First-principles data

Compound & Space group & System & Method & Remark & Orbital contribution to the transverse MR ratio (3-axis avg., B·λ = 100 T·nm) [%] & Orbital contribution to the transverse MR ratio (3-axis avg., B·λ = 1000 T·nm) [%] & Ordinary (orbital) longitudinal magnetoresistance averaged over three axes at a field–mean-free-path product of 100 T nm [%] & Ordinary (orbital) longitudinal magnetoresistance averaged over three axes at a field–mean-free-path product of 1000 T nm [%] \\
\hline
Pt2Al3 & P-3m1 & r2SCAN structure & HSE06 + Boltzmann transport with a constant mean free path & not checked against measurements & 0.52 & 16 & 0.22 & 5.4 \\
D022 TaPd$_{3}$ & - & r²SCAN geometry & LAK + Boltzmann transport with a constant mean free path & not checked against measurements & 0.31 & 15 & 0.20 & 13 \\
YRhB4 & Pbam & r2SCAN structure, axes c < a < b & LAK + Boltzmann transport with a constant mean free path & not checked against measurements & 1.5 & 61 & 0.57 & 11 \\
barium iridium boride BaIr$_{2}$B$_{2}$ & I4/mmm & r²SCAN geometry & HSE06 + Boltzmann transport with a constant mean free path & not checked against measurements & 1.4 & 46 & 0.46 & 11 \\
zirconium ruthenium antimonide Zr$_{5}$RuSb$_{3}$ & P6$_{3}$/mcm & r²SCAN geometry & PBEsol + Boltzmann transport with a constant mean free path & not checked against measurements & 6.1 & 110 & 3.6 & 40 \\
intermetallic HfRe$_{2}$ & P6$_{3}$/mmc & r²SCAN geometry & HSE06 + Boltzmann transport with a constant mean free path & not checked against measurements & 1.0 & 32 & 0.27 & 5.2 \\
scandium ruthenium carbide Sc$_{3}$RuC$_{4}$ & Immm & crystal structure from r²SCAN, cell edges a, b, c in order of increasing length & LAK + Boltzmann transport with a constant mean free path & not checked against measurements; the lattice has imaginary phonons at 295 K in one or more functionals & 1.7 & 40 & 0.72 & 9.8 \\
intermetallic BaIn & Cmcm & r2SCAN-relaxed structure, c < a < b & r2SCAN + Boltzmann transport with a constant mean free path & not checked against measurements & 3.4 & 100 & 1.4 & 19 \\
intermetallic ScNiGa$_{2}$ & Cmcm & crystal structure from r2SCAN, cell edges a, c, b in order of increasing length & LAK + Boltzmann transport with a constant mean free path & not checked against measurements & 1.1 & 25 & 0.34 & 8.1 \\
platinum antimonide Pt$_{3}$Sb$_{2}$ & Ibam & r2SCAN-relaxed structure, c < a < b & r2SCAN + Boltzmann transport with a constant mean free path & not checked against measurements & 2.6 & 66 & 1.0 & 19 \\
V2CAs & P63/mmc & r2SCAN structure & LAK + Boltzmann transport with a constant mean free path & not checked against measurements & 0.69 & 24 & 0.31 & 11 \\
K2Hg7 & P-3m1 & r2SCAN structure & r2SCAN with spin–orbit coupling + Boltzmann transport with a constant mean free path & not checked against measurements & 2.7 & 66 & 1.1 & 19 \\
niobium cobalt silicide Nb$_{4}$CoSi & P4/mcc & r²SCAN geometry & LAK + Boltzmann transport with a constant mean free path & not checked against measurements & 2.9 & 68 & 1.4 & 25 \\
intermetallic LiMgAuSn & F$\bar{4}$3m & r²SCAN geometry & r2SCAN with spin–orbit coupling + Boltzmann transport with a constant mean free path & not checked against measurements; the lattice has imaginary phonons at 295 K in one or more functionals & 2.2 & 71 & 1.6 & 23 \\
Heusler ScCu$_{2}$Ga & Fm$\bar{3}$m & r²SCAN geometry & r2SCAN with spin–orbit coupling + Boltzmann transport with a constant mean free path & not checked against measurements & 0.75 & 40 & 0.25 & 5.1 \\
platinum copper boride Pt$_{9}$Cu$_{3}$B$_{5}$ & P$\bar{6}$2m & r²SCAN geometry & PBEsol + Boltzmann transport with a constant mean free path & not checked against measurements & 1.7 & 62 & 0.72 & 22 \\